Calculated properties

At the HSE06 level, the (10-10) surface of Au6 Ba2 Sr1 in P6/mmm (d_slab = 14.3 Å) shows a work function of 3.08 eV.